First-principles data

HgZnSn2P4 in I-42m was studied in HSE06, where its V/N equals 23.9 A^3/atom.
Within r2SCAN, the RbAg2Se2(001) surface in P4/mmm (slab: large) is found to have an adsorption energy of COOH calculated with the r²SCAN functional of -0.50 eV.
Within r2SCAN, Tl2SiO5 in C2/c is found to have an incompressibility of 124 GPa.
HfNb3O6 in R-3 was studied in HSE06, where its calculated E_gap equals 2.00 eV.
the Ti4CoBe3(12-38) surface in R-3m was studied in r2SCAN, where its work function φ equals 3.74 eV.
Within r2SCAN, Sc6Rh8Hg3 in P4/mmm is found to have a formation enthalpy of -0.78 eV atom⁻¹.
TaOI2 in C2/m was studied in r2SCAN+rVV10, where its magnetic moment per atom equals 0.00 μ_B/atom.
LiAg3O4 in P-43n was studied in r2SCAN, where its incompressibility equals 128 GPa.
Within HSE06, CdIn4P4Se in R3m is found to have a calculated E_gap of 1.25 eV.
GdAlTiO5 in Pbam was studied in r2SCAN+U, where its incompressibility equals 189 GPa.
Ni2ZrSn in Fm-3m was studied in r2SCAN, where its formation enthalpy equals -0.49 eV atom⁻¹.
The (111) surface of Pt in Fm-3m was studied in the study of adsorption in HSE06+D4 (starting from r2SCAN's structures), where its adsorption energy of hydrogen from HSE06 with the D4 dispersion correction equals -0.71 eV, its adsorption energy E_ads of CO calculated using HSE06 with the D4 dispersion correction equals -2.27 eV and its hydrogen adsorption energy minus CO adsorption energy from HSE06 with the D4 dispersion correction equals 1.56 eV.
α-P4S4 in C2/c was studied in r2SCAN+rVV10, where its G equals 8 GPa and its Young's modulus of elasticity equals 19 GPa.
Sc2Hf10Ga4C7Br in R-3m was studied in r2SCAN, where its V/N equals 15.7 A^3/atom.
Within r2SCAN, Pr4NiSb4 in P-4m2 is found to have a ρ_calc of 6.78 g/cm3 and a D(EF) of 0.163 per eV per atom.
the BaRh8Ga6Bi2(001) surface in P4/mmm was studied in r2SCAN, where its work function φ equals 2.13 eV.
Within QSGW, Ca3Cd2O5 in C2/m is found to have a calculated E_gap of 5.38 eV.
In experiments on MgAlBO4 (sinhalite, Pnma), the density is 3.48 g/cm³ (single crystal). Within r2SCAN, MgAlBO4 in P1 is found to have a ρ_calc of 3.47 g/cm3, an energy relative to competing phases of 16 meV/atom and an E_coh per atom of 6.28 eV atom⁻¹.
Within r2SCAN, the Hf3Pt(111) surface in Pm-3n is found to have a γ_surf of 1.83 J/m2.
Mg3Be4Te7 in P2_1 was studied in DD-RSH-CAM with spin-orbit coupling, where its calculated Eg^dir − Eg (DD-RSH-CAM) equals 0.20 eV.
NaMgAlB14C6N8 in P3 was studied in r2SCAN, where its formation enthalpy equals -0.66 eV atom⁻¹.
Si2OSeS2 in P-4n2 was studied in r2SCAN, where its ρ_calc equals 2.53 g/cm3, its energy relative to competing phases equals 62 meV/atom and its E_coh per atom equals 4.64 eV atom⁻¹.
Within HSE06, ZnBeSe2 in Pna2_1 is found to have a magnetic moment per atom of 0.00 μ_B/atom.
Within r2SCAN, Cs18Br19 in P2/m is found to have a formation enthalpy of -1.96 eV atom⁻¹.
Within r2SCAN, Ta4Pt3Te6S8 in P-3 is found to have a formation enthalpy of -0.87 eV atom⁻¹.
Within r2SCAN, Cu2NiAlS4 in P-42m is found to have a formation enthalpy of -0.65 eV atom⁻¹.
Within r2SCAN, Ni3Si5P in P3m1 is found to have a ρ_calc of 4.85 g/cm3, an E_coh per atom of 4.79 eV atom⁻¹ and a D(EF) of 0.306 per eV per atom.
Within r2SCAN, ZrRe2 in R-3m is found to have a magnetic moment per atom of 0.00 μ_B/atom.
Within r2SCAN, the AcPd2As2(112) surface in I4/mmm is found to have a γ_surf of 0.81 J/m2.
MnAl5F18 in P-1 was studied in r2SCAN0, where its ρ_calc equals 3.19 g/cm3 and its energy relative to competing phases equals 25 meV/atom.
the C15 LaNi2(331) surface (spin polarisation off) was studied in r2SCAN (remark: perhaps lowered by a distortion), where its γ_surf equals 1.07 J/m2.
Within r2SCAN, V3AuC2 in P-3m1 is found to have a magnetic moment per atom of 0.00 μ_B/atom.